DFT results

- In-Ga-Zn oxide (amorphous, 4:1:1 metal atomic ratio), H atom (neighbours Ga at 1.79 Å (which has 4 O), In at 1.84 Å (5 O); nearest O at 2.47 and 2.49 Å) at an O vacancy with one H 4.2 Å away (charge 0; as H on metal; the missing O was bonded to 1 In and 2 Ga; the metals nearest to the vacant site are In at 1.9 Å, Zn at 2.0 Å, In at 2.4 Å, In at 2.5 Å and Ga at 3.4 Å): HSE06 on r2SCAN geometries (remark: not checked against measurements; a learned potential made the glass; the structure isn't a minimum in HSE06; this form is never the stable one in HSE06) ¹H a_iso 8.0 MHz, smallest-magnitude eigenvalue of the ¹H hyperfine matrix 7.2 MHz, ¹H HFCC (intermediate-magnitude principal component) 7.4 MHz, principal ¹H hyperfine coupling constant of greatest magnitude 9.3 MHz
- amorphous InGaZnO4 of low density (4.75 g/cm³), H atom (neighbours In at 1.88 Å (which has 4 O), In at 1.97 Å (4 O); nearest O at 2.73 and 2.85 Å) at an O vacancy holding one H (charge 0; as H on metal; the missing O was bonded to 3 In; nearest metals In at 2.3 Å, In at 2.3 Å, In at 3.0 Å, Zn at 3.2 Å and Ga at 3.2 Å): LAK on r2SCAN geometries (remark: not checked against measurements; a learned potential made the glass; this form is never the stable one in HSE06) ¹H a_iso 64 MHz, smallest-magnitude eigenvalue of the ¹H hyperfine matrix 62.4 MHz, ¹H HFCC (intermediate-magnitude principal component) 62.7 MHz, principal ¹H hyperfine coupling constant of greatest magnitude 67.0 MHz
- In-Ga-Zn oxide (amorphous, 5:1:6 metal atomic ratio), H atom (neighbours Zn at 1.86 Å (which has 3 O), In at 2.02 Å (5 O), In at 2.02 Å (2 O); nearest O at 2.70 and 2.71 Å) at an O vacancy holding one H (charge 0; as H on metal; the missing O was bonded to 2 In and 2 Zn; nearest metals In at 1.6 Å, In at 2.1 Å, Zn at 2.3 Å, Zn at 3.1 Å and Zn at 3.5 Å): LAK on r2SCAN geometries (remark: not checked against measurements; a learned potential made the glass; it may ionize in a larger cell; this form is never the stable one in HSE06) ¹H a_iso 126 MHz, smallest-magnitude eigenvalue of the ¹H hyperfine matrix 121 MHz, ¹H HFCC (intermediate-magnitude principal component) 123 MHz, principal ¹H hyperfine coupling constant of greatest magnitude 133 MHz
- amorphous In-Ga oxide (In:Ga = 2:1), H that isn't a hydroxyl's at an O vacancy holding one H (charge 0; with one electron trapped on metals): HSE06 on r2SCAN geometries (remark: not checked against measurements; a learned potential made the glass; such forms are almost never the stable ones; most sites may ionize in a larger cell; some sites aren't minima in HSE06; some sites have a separate and much higher structure than the next lower charge's) mean ¹H Fermi contact hyperfine coupling across 6 sites 46 MHz, lowest of 6 site values of the isotropic ¹H hyperfine parameter 19 MHz, isotropic ¹H HFCC (max. of 6 sites) 101 MHz, SD (1σ) of ¹H a_iso over 6 sites 34 MHz
- amorphous ternary oxide containing indium and gallium in a mole ratio of 1 to 1, H atom (neighbours In at 1.89 Å (which has 4 O), In at 1.99 Å (5 O); nearest O at 2.59 and 2.83 Å) at an O vacancy holding one H (charge 0; as H on metal; the missing O was bonded to 2 In and 1 Ga; nearest metals Ga at 2.0 Å, In at 2.0 Å, In at 2.1 Å, In at 3.7 Å and Ga at 3.7 Å): LAK on r2SCAN geometries (remark: not checked against measurements; a learned potential made the glass; it may ionize in a larger cell; this form is never the stable one in HSE06) ¹H a_iso 126 MHz, smallest-magnitude eigenvalue of the ¹H hyperfine matrix 122 MHz, ¹H HFCC (intermediate-magnitude principal component) 124 MHz, principal ¹H hyperfine coupling constant of greatest magnitude 133 MHz
- In-Ga-Zn oxide (amorphous, 4:2:3 metal atomic ratio), H atom (neighbours Ga at 1.68 Å (which has 2 O), Zn at 1.91 Å (4 O); nearest O at 2.64 and 2.94 Å) at an O vacancy holding one H (charge 0; as H on metal; the missing O was bonded to 1 In, 1 Ga and 1 Zn; nearest metals Ga at 2.1 Å, Zn at 2.2 Å, In at 2.5 Å, Zn at 3.0 Å and Zn at 3.5 Å): HSE06 on r2SCAN geometries (remark: not checked against measurements; a learned potential made the glass; it may ionize in a larger cell; this form is never the stable one in HSE06) ¹H a_iso 89 MHz, smallest-magnitude eigenvalue of the ¹H hyperfine matrix 85.0 MHz, ¹H HFCC (intermediate-magnitude principal component) 87.0 MHz, principal ¹H hyperfine coupling constant of greatest magnitude 95.0 MHz
- In-Ga-Zn oxide (amorphous, 1:3:6 metal atomic ratio), H atom (neighbours Zn at 1.66 Å (which has 3 O), Zn at 1.76 Å (3 O); nearest O at 2.67 and 2.84 Å) at an O vacancy holding one H (charge 0; as H on metal; the missing O was bonded to 1 Ga and 3 Zn; nearest metals Zn at 1.8 Å, Zn at 2.0 Å, Ga at 2.2 Å, Zn at 2.5 Å and Zn at 3.2 Å): LAK on r2SCAN geometries (remark: not checked against measurements; a learned potential made the glass; this form is never the stable one in HSE06) ¹H a_iso 63.2 MHz, smallest-magnitude eigenvalue of the ¹H hyperfine matrix 59.5 MHz, ¹H HFCC (intermediate-magnitude principal component) 60.0 MHz, principal ¹H hyperfine coupling constant of greatest magnitude 70.0 MHz
- amorphous ternary oxide containing gallium and zinc in a mole ratio of 5 to 1, H atom (neighbours Ga at 1.69 Å (which has 3 O), Ga at 1.78 Å (4 O), Ga at 2.10 Å (3 O); nearest O at 2.46 and 2.48 Å) at an O vacancy holding one H (charge 0; as H on metal; the missing O was bonded to 3 Ga; nearest metals Ga at 1.6 Å, Ga at 1.7 Å, Ga at 2.3 Å, Ga at 3.3 Å and Ga at 3.4 Å): DFT-r2SCAN (remark: not checked against measurements; a learned potential made the glass; this form is never the stable one in HSE06) ¹H a_iso 281 MHz, smallest-magnitude eigenvalue of the ¹H hyperfine matrix 272 MHz, ¹H HFCC (intermediate-magnitude principal component) 273 MHz, principal ¹H hyperfine coupling constant of greatest magnitude 299 MHz
- amorphous In-Ga oxide (In:Ga = 1:5), H atom (neighbours Ga at 1.51 Å (which has 3 O), In at 2.17 Å (6 O); nearest O at 2.13 and 2.40 Å) at an O vacancy with one H 3.3 Å away (charge 0; as H on metal; the missing O was bonded to 3 Ga; the metals nearest to the vacant site are Ga at 1.4 Å, Ga at 1.8 Å, Ga at 2.2 Å, Ga at 3.2 Å and Ga at 3.6 Å): HSE06 on r2SCAN geometries (remark: not checked against measurements; a learned potential made the glass; this form is never the stable one in HSE06) ¹H a_iso 5.9 MHz, smallest-magnitude eigenvalue of the ¹H hyperfine matrix 4.5 MHz, ¹H HFCC (intermediate-magnitude principal component) 5.1 MHz, principal ¹H hyperfine coupling constant of greatest magnitude 8.1 MHz